Within DFT-PBE, ordered In0.8Al0.2As (I-4, No. 82) (using the In4AlP5 cell parameters) is found to have a calculated bandgap of 0.5 eV. Ni5Co3Al8 (Pmmm, No. 47) was studied in DFT-PBEsol, where its ΔEf equals -0.7 eV/atom. Within RPBE, scheelite hafnium germanate (-1% [100] uniaxial strain) (remark: doubtful) is found to have a harmonic mean of the directional hole effective masses of 1.408 m₀. Within revPBE, Mg2SnTiO6 (Pmm2, No. 25) is found to have an atomic volume of 14 Å³/atom.